rev-vdW-DF2 predicts that SnO (space group Fm-3m) has a relative energy vs. the Cmce polymorph of 307.4 meV/atom.
PET-OMat-S (machine-learned potential) predicts that body-centered cubic gallium (space group Im$\bar{3}$m, No. 229) has a relative energy vs. the Cmce polymorph of 38.79 meV/atom.
PET-OMat-S (machine-learned potential) predicts that simple cubic bismuth (space group Pm$\bar{3}$m, No. 221) has a relative energy vs. the Cmce polymorph of -70.89 meV/atom.